| Crystal | Space group | Case | Functional | Remark | Result |
|---|---|---|---|---|---|
| AgAuSn8 | C222 | - | vdW-DF-cx | - | density of electronic states g(E) within roughly 0.2 eV on either side of the Fermi level 0.468 states/eV per atom |
| Fe7Ga | No. 139 | +3% biaxial strain in the (110) plane, other dimensions held | HSE06 | - | density of electronic states g(E) within roughly 0.2 eV on either side of the Fermi level 0.377 states/eV per atom; spin polarization near the Fermi level -36.32 %; largest atomic spin magnetic moment 3.175 μ_B; strain energy 13.60 meV atom⁻¹; average in-plane normal stress (+ tensile, − compressive) 5.155 GPa |
| Ca3GaN | Pm-3m | - | HSE06 | - | density of electronic states g(E) within roughly 0.2 eV on either side of the Fermi level 0.517 states/eV per atom |
| V2W3 | No. 166 | - | PBEsol | - | density of electronic states g(E) within roughly 0.2 eV on either side of the Fermi level 0.536 states/eV per atom; arithmetic mean of the Voigt and Reuss shear moduli 108.6 GPa; Hill-averaged Young's modulus 287.6 GPa; c11 413.1 GPa; c12 194.9 GPa; c13 213.5 GPa |
| La2CoGa | No. 160 | - | BEEF-vdW | doubtful: it relaxed to a cell whose proportions differ from the given one's by over 8% | density of electronic states g(E) within roughly 0.2 eV on either side of the Fermi level 1.298 states/eV per atom; average band velocity magnitude at E_F 1.929 10⁵ m/s |
| AuSnSb2 | No. 65 | at 2 GPa | LDA | doubtful | density of electronic states g(E) within roughly 0.2 eV on either side of the Fermi level 0.432 states/eV per atom |
| zinc blende CuO | - | +1.2% uniaxial strain along [110] | MS-B86bl | - | density of electronic states g(E) within roughly 0.2 eV on either side of the Fermi level 1.201 states/eV per atom; average band velocity magnitude at E_F 2.747 10⁵ m/s; strain energy -0.234 meV atom⁻¹; σ (uniaxial, tension positive) 0.087 GPa |
| Ag4Sc | No. 87 | - | r²SCAN | - | density of electronic states g(E) within roughly 0.2 eV on either side of the Fermi level 0.340 states/eV per atom; direction-averaged Drude plasma frequency 4.448 eV; ħω_p,ab 4.420 eV; bare c-axis plasma frequency ω_p,c 4.503 eV; direction-averaged ρλ 15.82 10⁻¹⁶ Ω m²; product of resistivity and electron mean free path in the ab plane 16.15 10⁻¹⁶ Ω m² |
| Ta2SiP3 | No. 115 | on the lattice of Hf2SiP3 | HSE06 | - | density of electronic states g(E) within roughly 0.2 eV on either side of the Fermi level 0.194 states/eV per atom |
| MgNb2Si2 | No. 127 | on the lattice of MgMo2Si2 | LDA (VWN) | - | density of electronic states g(E) within roughly 0.2 eV on either side of the Fermi level 0.691 states/eV per atom |
| Mn2FeAl3 | No. 123 | +4.5% shear strain between [001] and [110] | PBEsol+SOC | - | density of electronic states g(E) within roughly 0.2 eV on either side of the Fermi level 0.753 states/eV per atom; largest atomic spin magnetic moment 2.029 μ_B; largest single-atom μ_orb (magnitude) 0.030 μ_B |
| NaMgAgF6 | No. 149 | - | HSE06 | doubtful: a missing or small moment may come from starting with too little spin, or none | density of electronic states g(E) within roughly 0.2 eV on either side of the Fermi level 1.028 states/eV per atom |
| PtPb2 | No. 225 | - | WC | - | density of electronic states g(E) within roughly 0.2 eV on either side of the Fermi level 0.509 states/eV per atom; average band velocity magnitude at E_F 8.654 10⁵ m/s |
| Mg3GaN | No. 221 | - | vdW-DF2 | - | density of electronic states g(E) within roughly 0.2 eV on either side of the Fermi level 0.326 states/eV per atom |
| ZrVInC | P-3m1 | - | PBEsol | - | density of electronic states g(E) within roughly 0.2 eV on either side of the Fermi level 0.593 states/eV per atom; arithmetic mean of the Voigt and Reuss shear moduli 87.52 GPa; Hill-averaged Young's modulus 215.8 GPa; c11 251.3 GPa; c12 49.63 GPa; c13 96.04 GPa |
| BaSrPt2Ge6 | No. 38 | -1.5% uniaxial strain along [001] | SOGGA | - | density of electronic states g(E) within roughly 0.2 eV on either side of the Fermi level 0.317 states/eV per atom |
| Mo5Al | Cmmm | - | LDA | - | density of electronic states g(E) within roughly 0.2 eV on either side of the Fermi level 0.960 states/eV per atom |
| Cs2NaCdF6 | No. 225 | - | HSE06 | doubtful: the cell's symmetry or starting geometry may have kept it from a lower structure | density of electronic states g(E) within roughly 0.2 eV on either side of the Fermi level 0.822 states/eV per atom |
| Ni2GaSb | P-6m2 | on the lattice of Ni2SnSb | r2SCAN+rVV10 | - | density of electronic states g(E) within roughly 0.2 eV on either side of the Fermi level 0.548 states/eV per atom; average band velocity magnitude at E_F 6.339 10⁵ m/s |
| BaPtZn | No. 194 | +2% uniaxial strain along [11-20] | r2SCAN+D3(BJ) | - | density of electronic states g(E) within roughly 0.2 eV on either side of the Fermi level 0.417 states/eV per atom; strain energy 1.485 meV atom⁻¹; σ (uniaxial, tension positive) 1.000 GPa |
| Ge2Si3C3 | No. 6 | - | MS-B86bl | - | density of electronic states g(E) within roughly 0.2 eV on either side of the Fermi level 0.169 states/eV per atom |
| La2AlSi | No. 38 | - | r²SCAN | - | density of electronic states g(E) within roughly 0.2 eV on either side of the Fermi level 0.861 states/eV per atom; average band velocity magnitude at E_F 2.624 10⁵ m/s |
| Ti4N3 | No. 65 | -2.25% uniaxial strain along [010] | MS-PBEl | - | density of electronic states g(E) within roughly 0.2 eV on either side of the Fermi level 0.475 states/eV per atom |
| ReRh3 | No. 194 | - | LDA | - | density of electronic states g(E) within roughly 0.2 eV on either side of the Fermi level 1.121 states/eV per atom |